rhombohedral perovskite LaCuO3(11-20)/rhombohedral lanthanum aluminate (10-14) by r2SCAN+rVV10 with HSE06 band edges (remark: this method failed a lab check: a barrier's change between two metals on one substrate) => n-SBH 3.50 eV, p-SBH 1.74 eV
osmium(0001) contact to ML indium monoselenide by r2SCAN+rVV10 with HSE06 band edges (remark: the sheet didn't stay whole; this method failed a lab check: a barrier's change between two contacts, against spectra) => n-SBH 0.954 eV, p-SBH 1.458 eV
R3m BaTiO3(11-20) on Pnnm InS(010) by r2SCAN+rVV10 with HSE06 band edges => valence-band offset (film minus the substrate) -2.50 eV, conduction-band offset (film minus the substrate) -0.72 eV
P42/mnm V8N(100) on Pm-3n Nb3Pt(110) by r2SCAN+rVV10 => ideal work of separation (W_sep) 5.19 J/m2, shortest film–substrate distance 2.38 Å, ΔΦ (film relative to the substrate) 0.02 eV